Simulation summary

When LaNiPtGa2 in P4/nmm, tetragonal is calculated with r2SCAN meta-GGA, the EFG V_zz (Pt) is -2.64 ×10²¹ V/m² and the Pt quadrupolar asymmetry parameter η_Q is 0.00. We ran r2SCAN meta-GGA on Sr3Pd2Au in Cmmm, orthorhombic and found that its EFG V_zz (Au) is -1.38 ×10²¹ V/m² and its Au quadrupolar asymmetry parameter η_Q is 0.73. We ran r2SCAN+rVV10 on Ac3AuSiS7 in P63, hexagonal and found that its EFG V_zz (Au) is 35.7 ×10²¹ V/m², its Au quadrupolar asymmetry parameter η_Q is 0.00, its magnitude of e²qQ/h at the Au site is 473 MHz and its highest NQR transition frequency for Au is 236 MHz. When CeAuN in P4/nmm is calculated with r2SCAN meta-GGA, the EFG V_zz (Au) is 13.2 ×10²¹ V/m², the Au quadrupolar asymmetry parameter η_Q is 0.00, the magnitude of e²qQ/h at the Au site is 174 MHz and the highest NQR transition frequency for Au is 87.2 MHz. We ran r2SCAN meta-GGA on BaMgIrO6 in P312, trigonal and found that its EFG V_zz (Ir) is -35.5 ×10²¹ V/m², its Ir quadrupolar asymmetry parameter η_Q is 0.13, its magnitude of e²qQ/h at the Ir site is 700 MHz and its highest NQR transition frequency for Ir is 351 MHz. When La2AuC2 in C2/c, monoclinic is calculated with r2SCAN meta-GGA, the EFG V_zz (Au) is 11.6 ×10²¹ V/m² and the Au quadrupolar asymmetry parameter η_Q is 0.74. We ran r2SCAN meta-GGA on Mg2NiPt in I4/mmm and found that its EFG V_zz (Pt) is 11.7 ×10²¹ V/m² and its Pt quadrupolar asymmetry parameter η_Q is 0.00. When Y4PtZn in F-43m, cubic is calculated with r2SCAN meta-GGA, the EFG V_zz (Pt) is 40.2 ×10²¹ V/m² and the Pt quadrupolar asymmetry parameter η_Q is 0.00.